First-principles data

According to r2SCAN+rVV10, rhombohedral K4TlCe3Se8 (space group R-3m, no. 166) has a transport spin polarization of -42 %. According to r2SCAN, orthorhombic CaMg2Ga6 (space group Immm, no. 71) has a shear modulus G of 37.4 GPa, a Young's modulus (Y) of 92.2 GPa, a Poisson coefficient of 0.23, a density of 4.66 g/cc, a bulk modulus (K) of 56.7 GPa and an elastic anisotropy (universal index) of 0.46.